[r²SCAN+rVV10] freestanding (001)-oriented film of SnO₂ in the α-PbO₂ structure (Pbcn, 3 cation layers thick), bare slab, Miller indices for a 4.7 × 5.7 × 5.2 Å cell (remark: not checked against measurements): magnitude of the cation off-centring relative to the anions, parallel to the surface, at the centre of the film = 0.053 Å, out-of-plane polar displacement of cations relative to anions at the film centre (magnitude) = 0.000 Å
[HSE06-D3(BJ)//r²SCAN+rVV10] (0001)-oriented β-Si₃N₄ covered by NH₂ and NH species at respective areal densities of 6.0 and 6.0 per nm², etch step (*N)2(*NH)Si(CF3) + HF(g) + H2O(g) → (*N)2SiF(CF3) + *NH2 + H2O(g) (HF breaking the Si-N back bond (to *NH), with H2O as the proton's relay), simulation cell of 1.50 nm² (remark: r2SCAN+rVV10 missed its lab check on barriers; a lower path may exist; a proton is already shared or passed in the adsorbed state; the path runs on past a lower adduct): E_a (from the adsorbed state) = 2.36 eV, maximum energy increase from any state to any later state along the reaction path, counting desorption = 2.68 eV
[r2SCAN] amorphous In-Ga-Zn oxide (In:Ga:Zn = 1:3:6), Zn atom (bonded to 4 O; 3.88 Å from the defect) at an O vacancy with one H 4.2 Å away (charge -1; as H on metal; the missing O was bonded to 1 Ga and 3 Zn; the metals nearest to the vacant site are Zn at 1.4 Å, Zn at 1.4 Å, Zn at 1.6 Å, Zn at 3.4 Å and Zn at 3.4 Å) (remark: such values missed their lab check; a learned potential made the glass; metals trap two of the electrons, and in HSE06 such forms are almost never as stable as charge +1): ⁶⁷Zn quadrupolar coupling constant C_Q = 19.1 MHz, η_Q = 0.35
[binary-encounter-Bethe (BEB) theory on G0W0 levels//ωB97X-D3(BJ)] gaseous AsO, name: arsenic monoxide (remark: not checked against measurements): total ionization cross section at an incident electron energy of 10 eV = 0.181 Å², total ionization cross section at an incident electron energy of 12 eV = 0.393 Å², total ionization cross section at an incident electron energy of 15 eV = 1.07 Å², total ionization cross section at an incident electron energy of 20 eV = 2.23 Å², total ionization cross section at an incident electron energy of 30 eV = 3.83 Å², total ionization cross section at an incident electron energy of 50 eV = 5.09 Å²
[r²SCAN+rVV10] otherwise bare Ge(001)-(2×1), reaction Si2H5* → SiH2* + SiH3* (decomposition of an adsorbed fragment; the group's SiH3 moves to a surface Ge atom that is three or more bonds from its site, and its Si atom bonds to a surface Ge atom that is two bonds from its site) at the two atoms of one dimer (Ge-Si2H5 and Ge-H), A = 2.56 nm² per surface cell (remark: not checked against measurements; a state with two lone dangling bonds may have a lower, spin-polarized form; other bonds change too; the reference surface relaxed to a lower form): reaction energy (negative = exothermic) = 0.12 eV
[rev-vdW-DF2] the reaction chd* → cyclo[CH2CHCHCHCHCH]* + H* on Mo(110) precovered with 10.7 CO per nm², 1.12 nm² cell, chd: 1,3-cyclohexadiene: breaking C-H bond distance at the TS = 1.66 Å, TS imaginary mode frequency with a frozen slab (absolute value) = 647 1/cm, net atomic Bader charges summed over the adsorbate in the transition state = -0.57 e, zero-point energy contribution to the forward activation barrier = -0.11 eV
[RPBE//rev-vdW-DF2] dissociation of adsorbed SiH into adsorbed H and Si on Pt(111): forward activation barrier from the adsorbed reactant = 0.83 eV
[ωB97M(2) with measured sublimation enthalpies] reaction Cu(hfac)(cod)(g) + 18/5 H2O(g) → Cu(s) + cod(g) + 14/5 CO2(g) + 11/10 C2H2(g) + 6 HF(g), cod: 1,5-cyclooctadiene, hfac: hexafluoroacetylacetonate (remark: the same calculation in ωB97M-V missed its lab check): ΔH_298K for the reaction = 0.42 eV